crystal & symmetry & method & energy of formation [eV/atom] \\
\hline
Sc4Al2As5Se & P1 & SOGGA & -0.98 \\
NaTaBr$_{6}$ & C2/m, #12 & r2SCAN+D3(BJ) & -1.43 \\